Computed values

With B3LYP-D4/C-PCM, we obtain for the intermediate in the aqueous oxidation of the Ge-Si bond of GeH(SiH3)(OH)-SiH3 (a cluster model of SiGe) by peracetic acid with HF (3 further explicit waters, etchant at 1 mol/L, its parts already together, multistep oxidation; at this point: with the bond whole) a Ge–Si distance to the leaving group of 2.415 Å.